First-principles data

DFT (r2SCAN) predicts that SSc<sub>2</sub>Zn [Cmcm] has a heat of formation of -1.25 eV/atom.

DFT (r2SCAN) predicts that PbSb2O6 [P-31m] has a shear modulus of 48 GPa and a Young's modulus of 124 GPa.

DFT (r2SCAN) predicts that MoRu<sub>2</sub> [Cmcm] has a shear modulus of 149 GPa and a Young's modulus of 385 GPa.

DFT (r2SCAN) gives C<sub>2</sub>Cr<sub>2</sub>V [Cmcm] a maximum atomic magnetic moment μ<sub>max</sub> of 1.83 μB, a magnetisation μ<sub>0M</sub> of 0.00 T, an absolute value of the spin polarization at E<sub>F</sub> of 0.00 % and an energy change from FM to the most stable non-FM ordering of -117 meV per magnetic atom.